Crystal	Symmetry	System	Theory	Remark	Result
monoclinic Sn2Pt2S7Se	Pm, No. 6	-	HSE06+D3(BJ)	-	calculated widest DOS gap near the Fermi level EF 1.589 eV; calculated occupied-unoccupied gap 1.589 eV
monoclinic Sc4GeO8	C2/m, No. 12	neutral Sc vacancy (V_Sc) (4-fold site), 26 atoms per supercell, pure elements as reference	r2SCAN+D3(BJ)-ATM	doubtful: it includes the strain energy of another functional's geometry	defect formation enthalpy ΔHf 13.2 eV
orthorhombic B5P2As2Sb	Imm2, No. 44	Hg atom occupying a B lattice site (Hg_B) (next to 2 As and 2 Sb), site fraction 1/25	PET-OMat-S (machine-learned potential)	-	substitution energy E_sub 3.1 eV
cubic Ca2Rh6B	Fm-3m, No. 225	-	PBEsol	-	cell volume per atom 15 Å3/atom
(100)-oriented tetragonal HfTaC2 surface	P4/nmm, No. 129	6.4-Å-thick slab	HSE06	-	calculated VBM–CBM gap 0.0 eV
monoclinic K2H2VOF5	C2/c, No. 15	Pb atom occupying a vanadium lattice site (Pb_V), site fraction 1/4	PBEsol	-	substitution energy E_sub 2.1 eV
(10-10)-oriented hexagonal ZrCuAl surface	P-62m, No. 189	5.7-Å-thick slab	r²SCAN	-	density of electronic states g(E) within roughly 0.2 eV on either side of the Fermi level 1.042 states/eV per atom
monoclinic Ge4Si9C	Cm, No. 8	neutral Si-on-Ge antisite (Si_Ge) (next to 4 Si), 28 atoms per supercell, pure elements as reference	PBEsol	-	defect formation enthalpy ΔHf -0.1 eV
(100)-oriented orthorhombic MgPb2SSe2 surface	Imm2, No. 44	8.1-Å-thick slab	r2SCAN+SOC	doubtful: it includes the strain energy of another functional's geometry	specific surface energy 0.4 J m⁻²
orthorhombic RuRhAl12	Amm2, No. 38	neutral Rh-on-Ru antisite (Rh_Ru), simulation box of 56 atoms	r2SCAN+SOC	-	density of electronic states g(E) within roughly 0.4 eV on either side of the Fermi level 0.303 states/eV per atom
orthorhombic Hf2SnGeO8	Pmmm, No. 47	neutral O vacancy (V_O) (site 1 of 6), simulation box of 24 atoms	HSE06@PBE	-	calculated widest DOS gap near the Fermi level EF 3.087 eV; calculated occupied-unoccupied gap 3.087 eV
(100)-oriented tetragonal NbNi8 surface	I4/mmm, No. 139	3.7-Å-thick slab	HSE06	doubtful: it includes the strain energy of another functional's geometry	specific surface energy 1.7 J m⁻²